DFT results

| Formula | Space group | Functional | Remark | Magnetic moment [μB/atom] |
|---|---|---|---|---|
| FeGd$_2$SbO$_7$ | Imma, #74 | r²SCAN+U | the magnetic order is undecided | 0.00 |
| Cu$_2$Ge$_3$O$_8$ | C2/m, #12 | DFT (r2SCAN) | - | 0.00 |
| ScLa$_3$ | Pm$\bar{3}$m, #221 | r²SCAN+rVV10 | - | 0.00 |
| TlHf$_3$ | I4/mmm, #139 | DFT (r2SCAN) | - | 0.00 |
| MgCu$_2$SiSe$_2$S$_2$ | C2, #5 | r²SCAN+rVV10 | - | 0.00 |
| Cu$_3$GeP$_7$ | P2$_1$/m, #11 | DFT (r2SCAN) | - | 0.00 |
| Ag7ZnCr8Hf8S32 | Fmm2 | DFT (r2SCAN) | the magnetic order is undecided | 0.43 |
| AgCo$_2$La$_6$ | Immm, #71 | DFT (r2SCAN) | - | 0.00 |
| Zn$_4$Cd$_8$Mg$_4$Te$_{15}$Se | P1, #1 | HSEsol | - | 0.00 |
| TiZn8In7P8S8 | R3m | B3LYP | - | 0.00 |
| SrTi2Nb2O6 | P4/mmm | r²SCANh | - | 0.00 |
| Mo$_3$W$_2$Si$_3$ | Ibam, #72 | DFT (r2SCAN) | - | 0.00 |